Calculated properties

| crystal | space group | system | functional | remark | computed band gap [eV] |
|---|---|---|---|---|---|
| NiPdPt$_{5}$Si$_{2}$ | I$\bar{4}$m2 | - | rMS-RPBEl | - | 0.0 |
| CrCuTe$_{2}$ | Cm | - | r²SCAN | not the ground state | 0.0 |
| InSeBr | P3m1 | - | HSE06+D3 | - | 2.6 |
| Au$_{3}$Ti | Pmmn | - | WC | - | 0.0 |
| Cu$_{4}$NbTi$_{4}$W$_{3}$ | P$\bar{1}$ | at 10 gigapascals | r2SCAN+SOC | - | 0.0 |
| HfZr2VN4 | Cm | +0.75% uniaxial strain along [100] | HSE06 | - | 0.0 |
| Ge$_{3}$NiPt$_{2}$Zr$_{3}$ | P3m1 | (11$\bar{2}$0) biaxial strain, ε$_{∥}$ = +1%, ε$_{⊥}$ = 0 | DSH+SOC | - | 0.8 |
| CoGeO3 | R32 | - | PBEsol | - | 0.0 |
| MgPbSeTe | P4mm | - | HSE06 | - | 0.0 |
| Fe$_{4}$Mo$_{3}$NbTi$_{4}$ | P2/m | at 16 gigapascals | LDA | - | 0.0 |
| ordered InTe$_{0.5}$S$_{0.5}$ | P4/mmm | - | r²SCAN | - | 0.0 |
| BaMgZn$_{2}$ | R3m | uniaxial [0001] strain of +1% | HSE06 | - | 0.0 |
| AuCuPd$_{2}$Sn$_{4}$ | P$\bar{3}$m1 | - | r2SCAN+rVV10 | - | 0.0 |
| C16H8O3 | P212121 | - | MGGAC | - | 3.3 |
| HfSiTe | P4/nmm | keeping the HfSiSe lattice | HSE06 | - | 0.0 |
| ordered ZrIrSi$_{0.75}$Ge$_{0.25}$ | Pm | uniaxial strain ∥ [100]: -4.5%, transverse dimensions constant | r²SCAN | - | 0.0 |